DFT results

ωB97M-V/SMD//B3LYP-D4 predicts that the aqueous cleavage of the Si-P bond of Si(OH)3-PH2 (a cluster model of phosphorus-doped silicon) by F⁻ (microsolvated by 3 extra waters, 1 mol/L etchant, associative route) (remark: this method missed its lab check) has an electronic energy of the product complex relative to the separated reactants of -112.4 kJ/mol.